Computed values

With HSE06 on r²SCAN geometries, we obtain for an O atom (bonded to 1 In, 1 Ga and 1 Zn; 3.86 Å from the defect) at an O vacancy holding one H (charge -1; as H on metal; the missing O was bonded to 2 In, 1 Ga and 1 Zn; nearest metals Ga at 1.7 Å, Zn at 2.6 Å, In at 2.6 Å, In at 3.0 Å and Zn at 3.4 Å) in InGaZnO4 in a low-density amorphous state at 4.75 g/cm³ (remark: such values missed their lab check; a learned potential made the glass; it may ionize in a larger cell; metals trap two of the electrons, and in HSE06 such forms are almost never as stable as charge +1; includes a lasting rearrangement of the glass) a quadrupole coupling C_Q of ¹⁷O of 5.38 MHz.